Formula; Symmetry; System; Method; Remark; Result
Ni₂ZnGe; Fm3̄m, #225; -; RPBE; not checked against measurements; "ballistic-limit conductance per cross-sectional area, current crossing the (001) plane 1.02 ×10¹⁵ S/m²; ballistic-limit conductance per cross-sectional area, current crossing the (110) plane 1.00 ×10¹⁵ S/m²; ballistic-limit conductance per cross-sectional area, current crossing the (111) plane 1.01 ×10¹⁵ S/m²; direction-averaged specific Sharvin conductance 1.01 ×10¹⁵ S/m²"
LuPtGa; Pnma, #62; r2SCAN structure, axes b < a < c; r2SCAN; -; ballistic-limit conductance per cross-sectional area, current crossing the (111) plane 0.546 ×10¹⁵ S/m²
Ca₅Ge₃; I4/mcm, #140; r2SCAN structure; PBEsol; the structure isn't fully relaxed; "ballistic-limit conductance per cross-sectional area, current crossing the (001) plane 0.0701 ×10¹⁵ S/m²; ballistic-limit conductance per cross-sectional area, current crossing the (100) plane 0.0667 ×10¹⁵ S/m²; ballistic-limit conductance per cross-sectional area, current crossing the (110) plane 0.0703 ×10¹⁵ S/m²; ballistic-limit conductance per cross-sectional area, current crossing the (101) plane 0.0690 ×10¹⁵ S/m²; ballistic-limit conductance per cross-sectional area, current crossing the (111) plane 0.0703 ×10¹⁵ S/m²"
Ti3B4; Immm; r2SCAN structure, axes a < b < c; PBEsol; -; ballistic-limit conductance per cross-sectional area, current crossing the (111) plane 0.618 ×10¹⁵ S/m²
LuSi (lutetium monosilicide); Cmcm, #63; r2SCAN structure, axes c < a < b; r2SCAN; -; ballistic-limit conductance per cross-sectional area, current crossing the (111) plane 0.573 ×10¹⁵ S/m²
HfPtAl; P6̄2c, #190; r2SCAN structure; PBEsol; -; "ballistic-limit conductance per cross-sectional area, current crossing the (0001) plane 0.410 ×10¹⁵ S/m²; ballistic-limit conductance per cross-sectional area, current crossing the (101̄0) plane 0.171 ×10¹⁵ S/m²; ballistic-limit conductance per cross-sectional area, current crossing the (112̄0) plane 0.175 ×10¹⁵ S/m²; ballistic-limit conductance per cross-sectional area, current crossing the (101̄1) plane 0.301 ×10¹⁵ S/m²"
IrGe₄; P3₁21, #152; r2SCAN structure; r²SCAN + spin-orbit coupling; -; "ballistic-limit conductance per cross-sectional area, current crossing the (0001) plane 0.253 ×10¹⁵ S/m²; ballistic-limit conductance per cross-sectional area, current crossing the (101̄0) plane 0.116 ×10¹⁵ S/m²; ballistic-limit conductance per cross-sectional area, current crossing the (112̄0) plane 0.114 ×10¹⁵ S/m²; ballistic-limit conductance per cross-sectional area, current crossing the (101̄1) plane 0.176 ×10¹⁵ S/m²"
La₃Ni₂B₂N₃; I4/mmm, #139; r2SCAN structure; r2SCAN; -; "ballistic-limit conductance per cross-sectional area, current crossing the (001) plane 0.292 ×10¹⁵ S/m²; ballistic-limit conductance per cross-sectional area, current crossing the (100) plane 0.601 ×10¹⁵ S/m²; ballistic-limit conductance per cross-sectional area, current crossing the (110) plane 0.586 ×10¹⁵ S/m²; ballistic-limit conductance per cross-sectional area, current crossing the (101) plane 0.592 ×10¹⁵ S/m²; ballistic-limit conductance per cross-sectional area, current crossing the (111) plane 0.582 ×10¹⁵ S/m²"
Ba₂Pd; Pnma, #62; r2SCAN structure, axes b < a < c; r2SCAN; -; "ballistic-limit conductance per cross-sectional area, current crossing the (001) plane 0.147 ×10¹⁵ S/m²; ballistic-limit conductance per cross-sectional area, current crossing the (100) plane 0.255 ×10¹⁵ S/m²; ballistic-limit conductance per cross-sectional area, current crossing the (010) plane 0.238 ×10¹⁵ S/m²; ballistic-limit conductance per cross-sectional area, current crossing the (110) plane 0.257 ×10¹⁵ S/m²; ballistic-limit conductance per cross-sectional area, current crossing the (101) plane 0.230 ×10¹⁵ S/m²; ballistic-limit conductance per cross-sectional area, current crossing the (011) plane 0.221 ×10¹⁵ S/m²"
CuBe2; Fd-3m; -; r²SCAN + spin-orbit coupling; not checked against measurements; "ballistic-limit conductance per cross-sectional area, current crossing the (001) plane 0.572 ×10¹⁵ S/m²; ballistic-limit conductance per cross-sectional area, current crossing the (110) plane 0.560 ×10¹⁵ S/m²; ballistic-limit conductance per cross-sectional area, current crossing the (111) plane 0.551 ×10¹⁵ S/m²; direction-averaged specific Sharvin conductance 0.563 ×10¹⁵ S/m²"
SrAlGe; P6̄m2, #187; r2SCAN structure; HSE06; the lattice has imaginary phonons at 295 K in one or more functionals; "ballistic-limit conductance per cross-sectional area, current crossing the (0001) plane 0.305 ×10¹⁵ S/m²; ballistic-limit conductance per cross-sectional area, current crossing the (101̄0) plane 0.407 ×10¹⁵ S/m²; ballistic-limit conductance per cross-sectional area, current crossing the (112̄0) plane 0.404 ×10¹⁵ S/m²; ballistic-limit conductance per cross-sectional area, current crossing the (101̄1) plane 0.380 ×10¹⁵ S/m²"
Li₂RhAl; F4̄3m, #216; r2SCAN structure; PBEsol; -; "ballistic-limit conductance per cross-sectional area, current crossing the (001) plane 0.805 ×10¹⁵ S/m²; ballistic-limit conductance per cross-sectional area, current crossing the (110) plane 0.762 ×10¹⁵ S/m²; ballistic-limit conductance per cross-sectional area, current crossing the (111) plane 0.767 ×10¹⁵ S/m²"
Lu₃Os; Pnma, #62; r2SCAN structure, axes c < a < b; HSE06; -; ballistic-limit conductance per cross-sectional area, current crossing the (111) plane 0.204 ×10¹⁵ S/m²
LaNi₂AsN; Cmcm, #63; r2SCAN structure, axes a < c < b; r²SCAN + spin-orbit coupling; -; "ballistic-limit conductance per cross-sectional area, current crossing the (001) plane 0.491 ×10¹⁵ S/m²; ballistic-limit conductance per cross-sectional area, current crossing the (100) plane 0.535 ×10¹⁵ S/m²; ballistic-limit conductance per cross-sectional area, current crossing the (010) plane 0.401 ×10¹⁵ S/m²; ballistic-limit conductance per cross-sectional area, current crossing the (110) plane 0.529 ×10¹⁵ S/m²; ballistic-limit conductance per cross-sectional area, current crossing the (101) plane 0.529 ×10¹⁵ S/m²; ballistic-limit conductance per cross-sectional area, current crossing the (011) plane 0.494 ×10¹⁵ S/m²"
Lu₃Ru; Pnma, #62; r2SCAN structure, axes c < a < b; PBEsol; -; ballistic-limit conductance per cross-sectional area, current crossing the (111) plane 0.201 ×10¹⁵ S/m²
NaPt₃B; P6/mmm, #191; r2SCAN structure; r²SCAN + spin-orbit coupling; -; "ballistic-limit conductance per cross-sectional area, current crossing the (0001) plane 0.528 ×10¹⁵ S/m²; ballistic-limit conductance per cross-sectional area, current crossing the (101̄0) plane 0.494 ×10¹⁵ S/m²; ballistic-limit conductance per cross-sectional area, current crossing the (112̄0) plane 0.515 ×10¹⁵ S/m²; ballistic-limit conductance per cross-sectional area, current crossing the (101̄1) plane 0.564 ×10¹⁵ S/m²"
CaAuBi; F4̄3m, #216; r2SCAN structure; LAK; without dispersion, so weakly bound layers or chains may lie too far apart; "ballistic-limit conductance per cross-sectional area, current crossing the (001) plane 0.0556 ×10¹⁵ S/m²; ballistic-limit conductance per cross-sectional area, current crossing the (110) plane 0.0552 ×10¹⁵ S/m²; ballistic-limit conductance per cross-sectional area, current crossing the (111) plane 0.0526 ×10¹⁵ S/m²"
ScAuGe; P63mc; r2SCAN structure; HSE06; its Fermi surface is small, so slight doping could change this greatly; "ballistic-limit conductance per cross-sectional area, current crossing the (0001) plane 0.0345 ×10¹⁵ S/m²; ballistic-limit conductance per cross-sectional area, current crossing the (101̄0) plane 0.0469 ×10¹⁵ S/m²; ballistic-limit conductance per cross-sectional area, current crossing the (112̄0) plane 0.0483 ×10¹⁵ S/m²; ballistic-limit conductance per cross-sectional area, current crossing the (101̄1) plane 0.0454 ×10¹⁵ S/m²"
Lu₂Ni₂In; P4/mbm, #127; r2SCAN structure; PBEsol; -; "ballistic-limit conductance per cross-sectional area, current crossing the (001) plane 0.508 ×10¹⁵ S/m²; ballistic-limit conductance per cross-sectional area, current crossing the (100) plane 0.430 ×10¹⁵ S/m²; ballistic-limit conductance per cross-sectional area, current crossing the (110) plane 0.452 ×10¹⁵ S/m²; ballistic-limit conductance per cross-sectional area, current crossing the (101) plane 0.533 ×10¹⁵ S/m²; ballistic-limit conductance per cross-sectional area, current crossing the (111) plane 0.547 ×10¹⁵ S/m²"
V₂B₃; Cmcm, #63; r2SCAN structure, axes c < a < b; HSE06; -; ballistic-limit conductance per cross-sectional area, current crossing the (111) plane 0.753 ×10¹⁵ S/m²
Heusler ScPd2Sn; Fm-3m; r2SCAN structure; HSE06; -; "ballistic-limit conductance per cross-sectional area, current crossing the (001) plane 0.513 ×10¹⁵ S/m²; ballistic-limit conductance per cross-sectional area, current crossing the (110) plane 0.554 ×10¹⁵ S/m²; ballistic-limit conductance per cross-sectional area, current crossing the (111) plane 0.572 ×10¹⁵ S/m²"
LaRhIn; P6̄2m, #189; r2SCAN structure; LAK; -; "ballistic-limit conductance per cross-sectional area, current crossing the (0001) plane 0.495 ×10¹⁵ S/m²; ballistic-limit conductance per cross-sectional area, current crossing the (101̄0) plane 0.335 ×10¹⁵ S/m²; ballistic-limit conductance per cross-sectional area, current crossing the (112̄0) plane 0.340 ×10¹⁵ S/m²; ballistic-limit conductance per cross-sectional area, current crossing the (101̄1) plane 0.485 ×10¹⁵ S/m²"
PbTaS₂; P6₃/mmc, #194; r2SCAN structure; r²SCAN + spin-orbit coupling; -; "ballistic-limit conductance per cross-sectional area, current crossing the (0001) plane 0.140 ×10¹⁵ S/m²; ballistic-limit conductance per cross-sectional area, current crossing the (101̄0) plane 0.408 ×10¹⁵ S/m²; ballistic-limit conductance per cross-sectional area, current crossing the (112̄0) plane 0.390 ×10¹⁵ S/m²; ballistic-limit conductance per cross-sectional area, current crossing the (101̄1) plane 0.411 ×10¹⁵ S/m²"
ordered Mg₀.₇₅Hg₀.₂₅; P6₃/mmc, #194; r2SCAN structure; r²SCAN + spin-orbit coupling; -; "ballistic-limit conductance per cross-sectional area, current crossing the (0001) plane 0.324 ×10¹⁵ S/m²; ballistic-limit conductance per cross-sectional area, current crossing the (101̄0) plane 0.375 ×10¹⁵ S/m²; ballistic-limit conductance per cross-sectional area, current crossing the (112̄0) plane 0.377 ×10¹⁵ S/m²; ballistic-limit conductance per cross-sectional area, current crossing the (101̄1) plane 0.361 ×10¹⁵ S/m²"
Y4Rh9Si5; R-3m; r2SCAN structure; PBEsol; -; "ballistic-limit conductance per cross-sectional area, current crossing the (0001) plane 0.531 ×10¹⁵ S/m²; ballistic-limit conductance per cross-sectional area, current crossing the (101̄0) plane 0.285 ×10¹⁵ S/m²; ballistic-limit conductance per cross-sectional area, current crossing the (112̄0) plane 0.285 ×10¹⁵ S/m²; ballistic-limit conductance per cross-sectional area, current crossing the (101̄1) plane 0.290 ×10¹⁵ S/m²"
Li₂Rh₃B₂; Pbam, #55; r2SCAN structure, axes c < a < b; HSE06; -; ballistic-limit conductance per cross-sectional area, current crossing the (111) plane 0.357 ×10¹⁵ S/m²
Pd₅AlI₂; I4/mmm, #139; r2SCAN structure; LAK; without dispersion, so weakly bound layers or chains may lie too far apart; "ballistic-limit conductance per cross-sectional area, current crossing the (001) plane 0.0648 ×10¹⁵ S/m²; ballistic-limit conductance per cross-sectional area, current crossing the (100) plane 0.186 ×10¹⁵ S/m²; ballistic-limit conductance per cross-sectional area, current crossing the (110) plane 0.236 ×10¹⁵ S/m²; ballistic-limit conductance per cross-sectional area, current crossing the (101) plane 0.184 ×10¹⁵ S/m²; ballistic-limit conductance per cross-sectional area, current crossing the (111) plane 0.233 ×10¹⁵ S/m²"
ScAgGe; P6̄2m, #189; r2SCAN structure; LAK; -; "ballistic-limit conductance per cross-sectional area, current crossing the (0001) plane 0.121 ×10¹⁵ S/m²; ballistic-limit conductance per cross-sectional area, current crossing the (101̄0) plane 0.0592 ×10¹⁵ S/m²; ballistic-limit conductance per cross-sectional area, current crossing the (112̄0) plane 0.0582 ×10¹⁵ S/m²; ballistic-limit conductance per cross-sectional area, current crossing the (101̄1) plane 0.108 ×10¹⁵ S/m²"
LaCuGe₂; Cmcm, #63; r2SCAN structure, axes c < a < b; LAK; -; ballistic-limit conductance per cross-sectional area, current crossing the (111) plane 0.306 ×10¹⁵ S/m²
CaIn; Pm3̄m, #221; r2SCAN structure; LAK; the lattice has imaginary phonons at 295 K in one or more functionals; "ballistic-limit conductance per cross-sectional area, current crossing the (001) plane 0.490 ×10¹⁵ S/m²; ballistic-limit conductance per cross-sectional area, current crossing the (110) plane 0.599 ×10¹⁵ S/m²; ballistic-limit conductance per cross-sectional area, current crossing the (111) plane 0.658 ×10¹⁵ S/m²"
hexagonal BaZrSe3; P63/mmc; r2SCAN structure; PBEsol; "without dispersion, so weakly bound layers or chains may lie too far apart; its Fermi surface is small, so slight doping could change this greatly; it has a gap, or nearly one, in some functional, so may be no metal"; "ballistic-limit conductance per cross-sectional area, current crossing the (0001) plane 0.0308 ×10¹⁵ S/m²; ballistic-limit conductance per cross-sectional area, current crossing the (101̄0) plane 0.0256 ×10¹⁵ S/m²; ballistic-limit conductance per cross-sectional area, current crossing the (112̄0) plane 0.0259 ×10¹⁵ S/m²; ballistic-limit conductance per cross-sectional area, current crossing the (101̄1) plane 0.0282 ×10¹⁵ S/m²"
LuAuGe; P63mc; r2SCAN structure; r2SCAN; -; "ballistic-limit conductance per cross-sectional area, current crossing the (0001) plane 0.0443 ×10¹⁵ S/m²; ballistic-limit conductance per cross-sectional area, current crossing the (101̄0) plane 0.0660 ×10¹⁵ S/m²; ballistic-limit conductance per cross-sectional area, current crossing the (112̄0) plane 0.0681 ×10¹⁵ S/m²; ballistic-limit conductance per cross-sectional area, current crossing the (101̄1) plane 0.0629 ×10¹⁵ S/m²"